Calculated properties

crystal & space group & case & theory & remark & result \\
\hline
calcium disulphide & C2/c & - & DFT-HSE06 & doubtful & effective mass of electrons 0.34 m_e \\
Pt$_{2}$CuZn & Pmmm & - & DFT-HSE06 & - & density of states within about 0.2 eV of the Fermi energy 0.238 states/eV per atom; Fermi velocity averaged over the Fermi surface 11.01 10⁵ m/s \\
SbAs$_{7}$O$_{12}$ & P1 & - & rev-vdW-DF2 & - & mass density 4.574 g/cm^3; mean nearest-neighbour (NN) spacing 1.836 angstrom; a-axis length 5.446 angstrom; lattice parameter b 6.879 angstrom; c-axis length 8.124 angstrom; average distance from the Sb site to its 3 nearest neighbors 2.012 angstrom \\
MnFePtCo & Imm2 & -3.6% uniaxial strain along [100], other dimensions held & DFT (LDA) & - & magnetic moment 0.00 μB per atom \\
In$_{7}$Pb$_{5}$ & Pmm2 & - & DFT-HSE06 & - & average volume per atom 28.7 A^3/atom \\
TiW$_{5}$Al$_{2}$ & P$\bar{4}$m2 & - & SCAN & - & density of states within about 0.2 eV of the Fermi energy 0.438 states/eV per atom \\
CrV$_{2}$WN$_{4}$ & P$\bar{6}$m2 & uniaxial strain ε = +1.5% along [0001] & optB88-vdW & - & density of states within about 0.2 eV of the Fermi energy 0.583 states/eV per atom \\
Ca$_{2}$CuFeO$_{3}$Se & P4/nmm & - & DFT-r2SCAN & - & magnetic moment 0.59 μB per atom \\